Simulation summary

crystal, space group, functional, "computed smallest direct band-gap energy E_g,dir [eV]"
HgHfSe2, No. 164, HSE06, 0.82